| Formula | Space group | System | Method | Remark | Result |
|---|---|---|---|---|---|
| a 4-atom Al cluster on Ru(0001), with a quarter layer of O in hcp hollows (2×2) | - | lowest heaped or upright form | r2SCAN+rVV10 | the slab's magnetism may be an artefact | closest Al···Al contact within the cluster 2.53 Å; minimum distance to surface O atoms 1.80 Å; cluster charge by Bader (QTAIM) partitioning 3.77 e; net Hirshfeld spin moment of the cluster 0.0 Bohr magnetons; binding energy of the cluster to the surface, relative to the free cluster in the same frozen geometry (positive if bound) 9.89 eV |
| the gas-phase reaction SiCl(CH3)3 + Si(OCH3)(OSiH3)3 → Si(CH3)3(OSi(OSiH3)3) + CH3Cl | - | second reactant: a molecular model of a methoxy group; surface modeled: silica | PBE0-D3(BJ) on a saddle from the learned potential OrbMol-v2 | not checked against measurements; DFT didn't confirm this saddle | zero-point-exclusive TS energy relative to the reactants at infinite separation (S = 0 path, elementary step 1 of 2) 117.2 kJ/mol |
| Al-substituted wurtzite ZnO (cation-site fraction 8.33%) with compensating cation vacancies (cation-site fraction 4.17%) | - | zero external stress, random alloy modelled by one Zn₄₂Al₄O₄₈ SQS, no domain walls | GGA-PBEsol | not checked against measurements | e33 piezoelectric coefficient 1.24 C/m²; e31 piezoelectric coefficient -0.60 C/m²; e15 piezoelectric coefficient -0.47 C/m²; effective piezoelectric stress coefficient e31,f of a clamped film -1.20 C/m² |
| cubic yttrium oxide | Ia-3, cubic | oxygen-oxygen pair (Oᵢ–Oᵢ), global-minimum configuration found for each charge state | DD-r2SCAN | the pair may not be bound; the supercell may bias an open shell's anisotropy; not checked against measurements | lowest principal value of the defect elastic dipole, q = +2, Fermi energy at the valence-band maximum (expansion positive) 11.2 eV; median eigenvalue of Pij for q = +2 and EF = Ev (positive = lattice expansion) 18.9 eV; highest elastic dipole principal value for the defect with charge +2, Fermi level at the top of the valence band (expansion positive) 24.8 eV |